{"formula": "uranium vanadium oxide (UV2O6)", "sg": "P-31m", "case": "Fe(V) defect, 1 out of 6", "xc": "PBEsol", "unit-cell parameter a [angstrom]": 4.947, "cell parameter along the c axis [angstrom]": 4.763, "average distance from the impurity site to the 6 nearest atoms [angstrom]": 2.018, "per-atom volume change ΔV/V0 [%]": -0.112}
{"formula": "Y2Fe3Al intermetallic", "sg": "P6_3/mmc", "case": "(10-10) face, thickness t = 8.9 Å", "xc": "r2SCAN", "magnetic moment per atom [μ_B/atom]": 1.13}
{"formula": "cesium thallium copper chloride (CsTlCu2Cl4)", "sg": "I222", "case": "(100) face, thickness t = 11.1 Å", "xc": "PBEsol", "electron affinity [eV]": 2.57}
{"formula": "cobalt platinum silicide (Co2PtSi2)", "case": "(100)-oriented slab, film thickness ~13 Å, plane indexed on the ordered lattice, Ir replacing the outermost Co atoms", "xc": "rev-vdW-DF2", "density of states within about 0.2 eV of the Fermi energy [states/eV per atom]": 0.644}
{"formula": "FePtNi intermetallic", "sg": "P4mm", "case": "Fe(Pt) (q = 0) defect (next to 5 Ni and 8 Pt), 24-site supercell", "xc": "PBEsol", "density of states within about 0.4 eV of the Fermi energy [states/eV per atom]": 1.135, "spin polarization around the Fermi energy [%]": -43.11, "net spin magnetization integrated over the cell [μ_B]": 32.38, "maximum site-projected spin moment [μ_B]": 3.139}
{"formula": "sodium silver sulfide (NaAg3S2)", "sg": "Fd-3m", "case": "Ag(Na) (q = 0) defect, relative to the pure elements, supercell of 24 atoms", "xc": "PET-MAD-S 1.6+D3(BJ) (machine-learned potential)", "ΔEf [eV]": 2.22}
{"formula": "ruthenium silver oxide (RuAgO4)", "sg": "C2/c", "case": "Mn(Ru) defect, 1 out of 4", "xc": "TM", "remark": "doubtful: it includes the strain energy of another functional's geometry", "substitution energy [eV]": -2.09}
{"formula": "Br2Cl2Mn", "sg": "P-1", "case": "H(i) (q = 0) defect, 30-site supercell", "xc": "CAM-B3LYP", "calculated largest energy gap near the Fermi level [eV]": 3.832, "calculated HOMO-LUMO gap [eV]": 3.832, "net spin magnetization integrated over the cell [μ_B]": 19, "maximum site-projected spin moment [μ_B]": 3.889}
{"formula": "HfTaNb intermetallic", "sg": "I4mm", "case": "(100) face, thickness t = 5.0 Å", "xc": "PET-MAD-S 1.6 (machine-learned potential)", "surface energy per unit area [J/m2]": 2.33}
{"formula": "Sc7Si2Te2", "sg": "Imm2", "xc": "OFR2", "density of states within about 0.4 eV of the Fermi energy [states/eV per atom]": 0.959}
{"formula": "NbS6Se4Sn4", "sg": "P3m1", "xc": "r2SCAN+D3(BJ)", "unit-cell parameter a [angstrom]": 3.668, "cell parameter along the c axis [angstrom]": 30.24}
{"formula": "MgNbCo2", "sg": "Fm-3m", "case": "(110) surface, 8.4 Å film", "xc": "LDA", "density of states within about 0.2 eV of the Fermi energy [states/eV per atom]": 0.933, "maximum site-projected spin moment [μ_B]": 0.000}
{"formula": "Cs3Po4Ta", "sg": "I-43m", "xc": "MS0", "atomic volume [Å³ per atom]": 52.2}
{"formula": "ordered InP0.625Sb0.375", "sg": "Cm", "case": "Sb(P) (q = 0) defect (site 1 of 5), relative to the pure elements, supercell of 32 atoms", "xc": "WC", "remark": "doubtful: it includes the strain energy of another functional's geometry", "ΔEf [eV]": 0.45}
{"formula": "AlVO4", "sg": "Cmcm", "case": "(110) surface, 9.1 Å film", "xc": "LAK", "remark": "doubtful: it includes the strain energy of another functional's geometry", "surface energy per unit area [J/m2]": 1.66}
{"formula": "Sc2GaAl3N6", "sg": "P4mm", "case": "Ca substituting for Sc (site 1 of 2), 1 in 8", "xc": "r2SCAN", "calculated largest energy gap near the Fermi level [eV]": 1.134, "calculated HOMO-LUMO gap [eV]": 0.000}
{"formula": "Co8Al intermetallic", "sg": "I4/mmm", "case": "(110) face, thickness t = 10.5 Å", "xc": "PBEsol+DMFT", "largest local d moment surviving at long times in the paramagnet [μ_B]": 1.475, "max. instantaneous d moment [μ_B]": 1.800, "QP mass enhancement": 3.697}
{"formula": "CHf3Sb (100)", "sg": "Cmcm", "case": "thickness t = 7.0 Å", "xc": "r2SCAN", "density of states within about 0.2 eV of the Fermi energy [states/eV per atom]": 0.620}
{"formula": "K2RuBr6", "sg": "C2/m", "xc": "HSE06", "calculated energy gap [eV]": 1.51}
{"formula": "uranium(IV) oxide", "sg": "Fm-3m", "case": "Va(U) (q = 0) defect, 24-atom simulation cell, O-rich chemical potentials", "xc": "r2SCAN", "ΔEf [eV]": -8.52}
{"formula": "manganese cobalt germanide (Mn2CoGe)", "sg": "P4/mmm", "case": "As(Ge) defect, 1 out of 8", "xc": "r2SCAN", "density of states within about 0.4 eV of the Fermi energy [states/eV per atom]": 0.611, "spin polarization around the Fermi energy [%]": -21.32, "net spin magnetization integrated over the cell [μ_B]": 55.4, "maximum site-projected spin moment [μ_B]": 2.844}
{"formula": "NiAg2Al4 intermetallic", "sg": "I4mm", "xc": "PBEsol", "calculated energy gap [eV]": 0.00}
{"formula": "platinum tin phosphide (Pt5SnP)", "sg": "P4/mmm", "case": "Ni(Pt) defect (11-fold site), 1 out of 20", "xc": "r2SCAN+rVV10", "substitution energy [eV]": 0.02}
{"formula": "NbIrIn", "sg": "P-62m", "case": "(10-10) surface, 13.3 Å film", "xc": "HSE06", "remark": "doubtful: it includes the strain energy of another functional's geometry", "surface energy per unit area [J/m2]": 2.16}
{"formula": "Nb3CN2", "sg": "P-62m", "case": "(10-10) surface, 4.4 Å film", "xc": "PBEsol", "density of states within about 0.2 eV of the Fermi energy [states/eV per atom]": 0.784}
{"formula": "MnGeCl4", "sg": "C2/m", "case": "neutral Mn vacancy, 36-atom cell", "xc": "rVV10", "net spin magnetization integrated over the cell [μ_B]": 23, "maximum site-projected spin moment [μ_B]": 4.422}
{"formula": "MoPtNi2 intermetallic", "sg": "I-4m2", "case": "(100) face, thickness t = 3.6 Å", "xc": "BEEF-vdW", "density of states within about 0.2 eV of the Fermi energy [states/eV per atom]": 1.281}
{"formula": "barium lead rhodium germanide (BaPbRhGe2)", "sg": "Fmm2", "xc": "rev-vdW-DF2", "calculated energy gap [eV]": 0.00}
{"formula": "chalcopyrite zinc silicon diarsenide", "case": "Ga(Si) defect, 1 out of 8", "xc": "r2SCAN", "substitution energy [eV]": 0.14}
{"formula": "K4MgCdSn2 intermetallic", "sg": "P-6m2", "case": "(11-20) face, thickness t = 7.8 Å", "xc": "HSE06", "electron affinity [eV]": 2.63}
{"formula": "δ-Al3FeSi2", "sg": "Pbcn", "case": "Co(Fe) defect, 1 out of 4", "xc": "HSE06", "density of states within about 0.4 eV of the Fermi energy [states/eV per atom]": 0.188}
{"formula": "Bi6S11I", "sg": "Cm", "case": "far pair", "xc": "MS-PBEl", "calculated largest energy gap near the Fermi level [eV]": 1.070, "calculated HOMO-LUMO gap [eV]": 1.070}